First-principles data

Crystal, Space group, Functional, Formation enthalpy [eV/atom]
BaCuAgSnGe, "Imm2, No. 44", r²SCAN, -0.34
BaSiS3, "C2/m, No. 12", MS-PBEl, -1.39